Hf2Mn3Co [R-3m] by r²SCAN -> mean atomic volume 15.3 Å³ per atom
Ba2Au7Bi [P-4m2, #115] by r²SCAN -> mean atomic volume 25.3 Å³ per atom
ScZn3 [Pnma, #62] by r²SCAN -> mean atomic volume 16.2 Å³ per atom
YGa4 [P21/m] by r²SCAN -> mean atomic volume 19.6 Å³ per atom